GGA-PBEsol gives Mg$_3$S$_2$Se [I$\bar{4}$m2] a formation energy of -1.3 eV per atom. GGA-PBE predicts that Ag$_2$Na$_3$Cl$_5$ [C2/m] has a formation energy of -1.3 eV per atom.